Compound  Symmetry  System  Functional  Remark  Result
hexagonal MnCuGa(112̄0) surface  P6̄m2  8.1 Å film  r2SCAN meta-GGA  -  magnetization M 1.2 μ_B/atom
tetragonal cobalt digermanide(101) surface  I4/mcm  9.4 Å film  HSEsol  -  workfunction 4.7 eV
Sb3AsTe3  C2/m  neutral Sb vacancy (site 1 of 3), 42-atom cell  HSE06+D3(BJ)  -  electronic density of states near the Fermi level (within about 0.4 eV) 0.175 states/eV per atom
cubic CaSnF₆  Fm3̄m  In at the Sn position, 1 in 4  MACE-MPA-0 (machine-learned potential)  -  substitution energy 2.7 eV
hexagonal Pt₃In₂  P6₃/mmc  Pb at the In position (site 2 of 3), 1 in 16  r2SCAN+SOC  doubtful: it includes the strain energy of another functional's geometry  substitution energy 1.2 eV
cubic Mn₂Rh₆B  Fm3̄m  neutral B interstitial, 36-atom cell  HISS  doubtful: the result may have an error that comes from the set-up or the analysis  maximum atom-resolved spin moment 4.455 Bohr magnetons
hexagonal RbBrCl₂  P6₃/mmc  -  SCAN+rVV10  -  calculated largest energy gap near the Fermi level 2.834 eV; calculated E_gap (HOMO-LUMO) 2.834 eV
monoclinic HfZrS₂Se₂  Pm  -  HISS  -  calculated direct gap E_g,dir 1.824 eV; directionally averaged hole effective mass (harmonic mean) 0.355 m₀
tetragonal MnAg₃S₄(100) surface  I4̄2m  14.0 Å film  TASK  -  electronic density of states near the Fermi level (within about 0.2 eV) 0.366 states/eV per atom; spin polarization near E_F 84.50 %; maximum atom-resolved spin moment 3.439 Bohr magnetons
Pd3AuBi6Sb2  R-3  (0001) surface, 11.9 Å film  r2SCAN+SOC  -  workfunction 4.1 eV
PdIn6  P4/mmm  Ga substituting for In (site 1 of 3), 1 in 24  HSE06 hybrid DFT  -  substitution energy 0.2 eV
MgCd2Hg2Se5  I-4m2  (100) surface, 6.5 Å film  mTASK  -  E_vac − E_CBM 3.6 eV